Simulation summary

When Sm5Bi6 (space group P4/nmm) (no spin) is calculated with r²SCAN+rVV10, the volume per atom is 32.2 A^3/atom.
We ran r2SCAN on Cu2CdGeTe2S2 (space group C2) and found that its net magnetization is 0.00 μ_B/atom.
When the (001) CsV3O8 surface (space group P2_1/m) is calculated with r²SCAN+U, the γ_surf is 0.19 J/m^2.
We ran HSE06 on Tl4CdNb2O8 (space group P-4) and found that its ΔEf is -1.68 eV/atom.
We ran r2SCAN on TiAl5 (space group P6_322) and found that its ΔEf is -0.20 eV/atom.
When GeSe3 (space group Pbcm) is calculated with HSE06+D3, the ΔEf is -0.12 eV/atom.
When LiVRuSi (space group P4/nmm) is calculated with r2SCAN, the volume per atom is 12.7 A^3/atom.
When LiBe2GaSe4 (space group Pmn2_1) is calculated with r²SCAN+rVV10, the rigidity modulus is 33 GPa and the Young modulus is 84 GPa.